{"formula": "Cr₉C₇N₂", "sg": "P6̄m2, No. 187", "xc": "r2SCAN", "crystallographic density Dx [g/cm^3]": 6.61, "decomposition energy ΔEd (compound minus competing phases) [meV atom⁻¹]": 100, "crystal binding energy relative to isolated atoms [eV atom⁻¹]": 5.33, "density of states at the Fermi energy [per eV per atom]": 0.26}
{"formula": "Li2TiS3", "sg": "Fddd", "xc": "r2SCAN", "crystallographic density Dx [g/cm^3]": 2.67, "decomposition energy ΔEd (compound minus competing phases) [meV atom⁻¹]": -38, "crystal binding energy relative to isolated atoms [eV atom⁻¹]": 4.33}
{"formula": "BaFeN₃", "sg": "Cmcm, No. 63", "xc": "r2SCAN", "crystallographic density Dx [g/cm^3]": 5.15, "decomposition energy ΔEd (compound minus competing phases) [meV atom⁻¹]": -72, "crystal binding energy relative to isolated atoms [eV atom⁻¹]": 4.75}
{"formula": "ScV₂MoC₃H", "sg": "R3m, No. 160", "xc": "r2SCAN", "crystallographic density Dx [g/cm^3]": 5.85, "decomposition energy ΔEd (compound minus competing phases) [meV atom⁻¹]": 114, "crystal binding energy relative to isolated atoms [eV atom⁻¹]": 5.99, "density of states at the Fermi energy [per eV per atom]": 0.55}
{"formula": "trigonal dititanium carbide", "sg": "R3̄m, No. 166", "xc": "r2SCAN", "crystallographic density Dx [g/cm^3]": 4.52, "decomposition energy ΔEd (compound minus competing phases) [meV atom⁻¹]": 20, "crystal binding energy relative to isolated atoms [eV atom⁻¹]": 6.39, "density of states at the Fermi energy [per eV per atom]": 0.67}
{"formula": "Zr₆RuSi₂", "sg": "P6̄2m, No. 189", "xc": "r2SCAN", "crystallographic density Dx [g/cm^3]": 6.60, "decomposition energy ΔEd (compound minus competing phases) [meV atom⁻¹]": 113, "crystal binding energy relative to isolated atoms [eV atom⁻¹]": 6.12, "density of states at the Fermi energy [per eV per atom]": 1.11}
{"formula": "Zr₂Co₂SnTe", "sg": "Pmc2₁, No. 26", "xc": "r2SCAN+rVV10", "crystallographic density Dx [g/cm^3]": 8.48, "decomposition energy ΔEd (compound minus competing phases) [meV atom⁻¹]": 235, "crystal binding energy relative to isolated atoms [eV atom⁻¹]": 5.09, "density of states at the Fermi energy [per eV per atom]": 0.50}
{"formula": "MgTi₅B₄N₄", "sg": "R3̄m, No. 166", "xc": "r2SCAN", "crystallographic density Dx [g/cm^3]": 4.68, "decomposition energy ΔEd (compound minus competing phases) [meV atom⁻¹]": 75, "crystal binding energy relative to isolated atoms [eV atom⁻¹]": 6.35, "density of states at the Fermi energy [per eV per atom]": 0.32}
{"formula": "Ti₃In", "sg": "Pm3̄n, No. 223", "xc": "r2SCAN", "crystallographic density Dx [g/cm^3]": 5.94, "decomposition energy ΔEd (compound minus competing phases) [meV atom⁻¹]": 18, "crystal binding energy relative to isolated atoms [eV atom⁻¹]": 4.29, "density of states at the Fermi energy [per eV per atom]": 1.12}
{"formula": "CuBe₂AlTe₄", "sg": "I4̄, No. 82", "xc": "r2SCAN", "crystallographic density Dx [g/cm^3]": 5.16, "decomposition energy ΔEd (compound minus competing phases) [meV atom⁻¹]": 12, "crystal binding energy relative to isolated atoms [eV atom⁻¹]": 3.45}
{"formula": "AcIn₃", "sg": "Pm3̄m, No. 221", "xc": "PBEsol", "crystallographic density Dx [g/cm^3]": 8.38, "decomposition energy ΔEd (compound minus competing phases) [meV atom⁻¹]": 54, "density of states at the Fermi energy [per eV per atom]": 0.57}
{"formula": "KLaCd₂Te₂S₂", "sg": "R3̄m, No. 166", "xc": "r2SCAN+rVV10", "crystallographic density Dx [g/cm^3]": 4.68, "crystal binding energy relative to isolated atoms [eV atom⁻¹]": 3.70}